{"compound": "HfRe₂S₃Se₂Te", "space_group": "Cm, No. 8", "system": "-2.4% biaxial strain in the (001) plane", "method": "PBE0", "remark": "doubtful: the step to a band edge, which was taken from another method's bands, may not hold here", "computed E_g^dir [eV]": 2.146}
{"compound": "YScSe", "space_group": "P4/nmm, No. 129", "method": "HSE03", "density of electronic states g(E) within roughly 0.2 eV on either side of the Fermi level [states/eV per atom]": 0.585}